Simulation summary

According to r2SCAN meta-GGA, an oxygen interstitial defect (O_i) in beta-Si3N4 (q = 0) (remark: such values missed their lab check) has an initial-state chemical shift of the nitrogen 1s binding energy for one atom 1.5 Å from the centre of the defect, referenced to the perfect lattice of 2.45 eV, an initial-state N 1s BE shift vs. the perfect crystal (avg. of 2 atoms, 2.5 Å from defect center) of -0.27 eV, an initial-state N 1s BE shift vs. the perfect crystal (avg. of 3 atoms, 2.8 Å from defect center) of 0.05 eV, an initial-state chemical shift of the nitrogen 1s binding energy for one atom 3.1 Å from the centre of the defect, referenced to the perfect lattice of -0.02 eV and an initial-state N 1s BE shift vs. the perfect crystal (avg. of 2 atoms, 3.3 Å from defect center) of 0.18 eV.
According to r2SCAN meta-GGA, an arsenic dopant on an aluminum site (As_Al) in AlN (q = -2) (remark: such values missed their lab check) has an initial-state chemical shift of the nitrogen 1s binding energy for one atom 4.9 Å from the centre of the defect, referenced to the perfect lattice of -1.16 eV.
At the r2SCAN meta-GGA level, Y on Ga's site in wurtzite GaN (P63mc) (charge 0) (remark: such values missed their lab check) shows an initial-state N 1s core-level binding energy shift relative to the pristine crystal, averaged over 3 atoms at 2.2 Å from the defect center (lower value of 2 inequivalent site types at that distance) of -0.66 eV, an initial-state N 1s core-level shift (CLS, binding-energy scale) from pristine bulk for one atom in the shell 2.2 Å from the defect center, higher in value of the shell's 2 site classes of -0.56 eV, an initial-state chemical shift of the nitrogen 1s binding energy for one atom 3.1 Å from the centre of the defect, referenced to the perfect lattice of 0.24 eV and an initial-state N 1s BE shift vs. the perfect crystal (avg. of 2 atoms, 3.7 Å from defect center) of 0.09 eV.